Compound & Symmetry & System & Functional & Result & observed \\
\hline
B2 GaNi & Pm-3m & - & DFT (PBE) & mass density 8.580 g/cm^3; average nearest-neighbour interatomic distance 2.527 angstrom; a-axis lattice constant 2.918 angstrom; average Ga-site bond length (8 nearest neighbors) 2.527 angstrom & a = 2.87 Å (B2) \\
In4BP3Sb2 & R3m & - & DFT (PBEsol) & mass density 5.156 g/cm^3; average nearest-neighbour interatomic distance 2.487 angstrom; a-axis lattice constant 4.150 angstrom; unit-cell edge length c 52.25 angstrom; average B-site bond length (4 nearest neighbors) 2.395 angstrom & - \\
Pb2SeTe & R-3m & - & DFT (PBEsol) & mass density 8.412 g/cm^3; average nearest-neighbour interatomic distance 3.097 angstrom; a-axis lattice constant 4.426 angstrom; unit-cell edge length c 21.68 angstrom; average Pb-site bond length (6 nearest neighbors) 3.131 angstrom & - \\
spinel ZnAl2Se4 & - & - & DFT (PBE) & mass density 4.727 g/cm^3; average nearest-neighbour interatomic distance 2.515 angstrom; a-axis lattice constant 10.69 angstrom; average Al-site bond length (6 nearest neighbors) 2.577 angstrom & density = 4.84 g/cm³ (spinel, high-pressure phase, made at 4.5 GPa and 400 C, X-ray density), a = 10.61 Å (spinel, high-pressure phase, made at 4.5 GPa and 400 C) \\
α-quartz SiO2 & P3121 & - & DFT (PBEsol) & mass density 2.592 g/cm^3; average nearest-neighbour interatomic distance 1.619 angstrom; a-axis lattice constant 4.950 angstrom; unit-cell edge length c 5.442 angstrom; closest interatomic contact involving silicon 1.619 angstrom & density = 2.65 g/cm³ (β-quartz (low-temperature, trigonal), 298 K), a = 4.913 Å (low quartz (α-quartz)) \\
ZnHfF6 & Fm-3m & -2.4% biaxial strain in the (110) plane & DFT (PBE) & mass density 4.519 g/cm^3; average nearest-neighbour interatomic distance 1.996 angstrom; shortest Zn–neighbor distance in the first coordination shell 1.971 angstrom; longest Zn–X distance (X = first-shell neighbor) 2.058 angstrom; lattice strain Δd/d_0 of the (110) planes 2.538 % & - \\
2H-CuGaO2 & - & - & DFT (PBE) & mass density 6.000 g/cm^3; average nearest-neighbour interatomic distance 1.910 angstrom; a-axis lattice constant 3.022 angstrom; unit-cell edge length c 11.57 angstrom; average Ga-site bond length (6 nearest neighbors) 2.021 angstrom & CuGaO2 (R-3m): density = 6.034 g/cm³ (X-ray) \\
beta1-Cu3Al & Fm-3m, cubic & - & DFT (PBE) & mass density 7.227 g/cm^3; average nearest-neighbour interatomic distance 2.532 angstrom; a-axis lattice constant 5.848 angstrom; average Cu-site bond length (8 nearest neighbors) 2.532 angstrom & a = 5.84 Å (β1, unstable phase, about 300 C) \\
Fe5Pt3 & Im-3m & - & DFT (PBE) & mass density 12.99 g/cm^3; average nearest-neighbour interatomic distance 2.618 angstrom; a-axis lattice constant 6.046 angstrom; average Pt-site bond length (8 nearest neighbors) 2.618 angstrom & - \\
CrPC & R-3m, rhombohedral & - & rev-vdW-DF2 & mass density 4.830 g/cm^3; average nearest-neighbour interatomic distance 2.062 angstrom; a-axis lattice constant 2.632 angstrom; unit-cell edge length c 32.66 angstrom; average P-site bond length (3 nearest neighbors) 2.302 angstrom & - \\
ordered Cs0.5Na0.5F & P4/mmm, tetragonal & - & DFT (PBEsol) & mass density 3.716 g/cm^3; average nearest-neighbour interatomic distance 2.771 angstrom; a-axis lattice constant 3.954 angstrom; unit-cell edge length c 5.542 angstrom; average Na-site bond length (6 nearest neighbors) 2.788 angstrom & - \\
WCu & Pm-3m, cubic & - & DFT (PBEsol) & mass density 15.20 g/cm^3; average nearest-neighbour interatomic distance 2.599 angstrom; a-axis lattice constant 3.001 angstrom; closest interatomic contact involving tungsten 2.599 angstrom & - \\
InBAs2 & P3m1, trigonal & - & DFT (PBEsol) & mass density 5.670 g/cm^3; average nearest-neighbour interatomic distance 2.225 angstrom; a-axis lattice constant 3.763 angstrom; unit-cell edge length c 6.581 angstrom; average distance from the As site to its first coordination shell 2.209 angstrom & - \\
ordered Na1.5Li1.5Bi & P3m1, trigonal & - & DFT (PBE) & mass density 3.987 g/cm^3; average nearest-neighbour interatomic distance 3.007 angstrom; a-axis lattice constant 5.168 angstrom; unit-cell edge length c 9.144 angstrom; average Bi-site bond length (11 nearest neighbors) 3.202 angstrom & - \\
PbGe & F-43m & - & DFT (PBE) & mass density 6.947 g/cm^3; average nearest-neighbour interatomic distance 2.790 angstrom; a-axis lattice constant 6.444 angstrom; average Pb-site bond length (4 nearest neighbors) 2.790 angstrom & - \\
ZnMn2Se4 & Fd-3m, cubic & uniaxially strained by +1.5% along [001] & DFT (PBEsol) & mass density 5.688 g/cm^3; average nearest-neighbour interatomic distance 2.456 angstrom; shortest Mn–neighbor distance in the first coordination shell 2.519 angstrom; longest Mn–X distance (X = first-shell neighbor) 2.541 angstrom; average Poisson strain -0.574 % & - \\
Ge2AsScO5 & P3m1 & - & rev-vdW-DF2 & mass density 4.357 g/cm^3; average nearest-neighbour interatomic distance 1.996 angstrom; a-axis lattice constant 3.279 angstrom; unit-cell edge length c 14.13 angstrom; average As-site bond length (3 nearest neighbors) 2.065 angstrom & - \\
LuTaO4 & C2, monoclinic & - & DFT (PBE) & mass density 9.019 g/cm^3; average nearest-neighbour interatomic distance 1.976 angstrom; a-axis lattice constant 9.964 angstrom; lattice constant b 11.72 angstrom; unit-cell edge length c 7.145 angstrom; angle between the a and c axes of the conventional cell 132.1 deg & LuTaO4 (phase not stated): density = 9.75 g/cm³ \\
MgSiAs2 & Pna21, orthorhombic & - & DFT-LDA & mass density 3.649 g/cm^3; average nearest-neighbour interatomic distance 2.398 angstrom; a-axis lattice constant 6.800 angstrom; lattice constant b 8.256 angstrom; unit-cell edge length c 6.557 angstrom; average As-site bond length (2 nearest neighbors) 2.349 angstrom & - \\
HfPtSiP & P4/nmm, tetragonal & - & DFT (PBEsol) & mass density 11.48 g/cm^3; average nearest-neighbour interatomic distance 2.610 angstrom; a-axis lattice constant 3.696 angstrom; unit-cell edge length c 9.161 angstrom; average Hf-site bond length (12 nearest neighbors) 2.866 angstrom & - \\
rock-salt CsCl & Fm-3m & -2% uniaxial strain along [110] & DFT (PBEsol) & mass density 3.440 g/cm^3; average nearest-neighbour interatomic distance 3.434 angstrom; shortest Cs–neighbor distance in the first coordination shell 3.434 angstrom; longest Cs–X distance (X = first-shell neighbor) 3.448 angstrom; average Poisson strain 0.722 % & unstrained CsCl (halite type, Fm-3m): density = 3.23 g/cm³ (high-temperature phase) \\
ordered Sc0.75Al0.25N & Pmmm, orthorhombic & - & DFT (PBEsol) & mass density 4.286 g/cm^3; average nearest-neighbour interatomic distance 2.157 angstrom & - \\
Ta4GeC3 & P-43m, cubic & - & DFT (PBE) & mass density 10.55 g/cm^3; average nearest-neighbour interatomic distance 2.164 angstrom; a-axis lattice constant 5.079 angstrom; average Ta-site bond length (3 nearest neighbors) 2.108 angstrom & - \\
AgLiTaNbO6 & R3 & - & DFT-LDA & mass density 7.271 g/cm^3; average nearest-neighbour interatomic distance 1.968 angstrom; a-axis lattice constant 5.275 angstrom; unit-cell edge length c 13.78 angstrom; average Ag-site bond length (6 nearest neighbors) 2.474 angstrom & - \\
PtSnSe4 & P-3m1, trigonal & - & PBE+D3(BJ) & mass density 7.736 g/cm^3; average nearest-neighbour interatomic distance 2.631 angstrom; a-axis lattice constant 3.812 angstrom; unit-cell edge length c 10.74 angstrom; average Pt-site bond length (6 nearest neighbors) 2.535 angstrom & - \\
SnMoTe4 & P2/m, monoclinic & - & rev-vdW-DF2 & mass density 6.983 g/cm^3; average nearest-neighbour interatomic distance 2.772 angstrom; a-axis lattice constant 6.147 angstrom; lattice constant b 3.699 angstrom; unit-cell edge length c 7.618 angstrom; angle between the a and c axes of the conventional cell 95.54 deg & - \\
ordered Sn0.25Si0.75Se2 & Pmmm, orthorhombic & - & DFT (PBEsol) & mass density 5.105 g/cm^3; average nearest-neighbour interatomic distance 2.459 angstrom; a-axis lattice constant 3.684 angstrom; lattice constant b 8.571 angstrom; unit-cell edge length c 8.600 angstrom; average distance from the Se site to its first coordination shell 2.495 angstrom & - \\
FeAg & R-3m, rhombohedral & - & DFT (PBE) & mass density 9.009 g/cm^3; average nearest-neighbour interatomic distance 2.745 angstrom; a-axis lattice constant 2.745 angstrom; unit-cell edge length c 13.87 angstrom; average Fe-site bond length (12 nearest neighbors) 2.774 angstrom & - \\
TaSiC2 & P63mc & P3m1 order with 50% unlike pairs & DFT (PBE) & mass density 7.766 g/cm^3; average nearest-neighbour interatomic distance 1.970 angstrom & - \\
TaMoN2Br2 & P-6m2 & - & PBE+D3(BJ) & mass density 8.323 g/cm^3; average nearest-neighbour interatomic distance 2.372 angstrom; a-axis lattice constant 3.130 angstrom; unit-cell edge length c 10.93 angstrom; average Br-site bond length (3 nearest neighbors) 2.619 angstrom & - \\
LiSc & Pm-3m & - & DFT (PBEsol) & mass density 2.098 g/cm^3; average nearest-neighbour interatomic distance 2.988 angstrom; a-axis lattice constant 3.450 angstrom; average Sc-site bond length (8 nearest neighbors) 2.988 angstrom & - \\
ordered Sc0.25In0.25Al0.5N & Pm, monoclinic & - & DFT (PBE) & mass density 4.396 g/cm^3; average nearest-neighbour interatomic distance 1.957 angstrom; a-axis lattice constant 5.199 angstrom; lattice constant b 3.314 angstrom; unit-cell edge length c 5.914 angstrom; angle between the a and c axes of the conventional cell 90.15 deg & - \\